DFT results

| Compound | Space group | Method | Hyperbolic bandwidth [eV] | Mean imaginary part of the interband dielectric function from 800 to 2500 nm |
|---|---|---|---|---|
| BaPdAgSn2 | I-4m2 | r²SCAN | 0.00 | 16 |